MnSeF (P3m1), sheet, 3 layers | r2SCAN+rVV10 (remark: doubtful) | work function Φ 5.62 eV
T′-phase lanthanum cuprate, H replacing O (H_O) (6-fold site), on 1 of 20 sublattice sites | GGA-PBEsol | mean density of states in a window of roughly ±0.4 eV centred on EF 0.117 states/eV per atom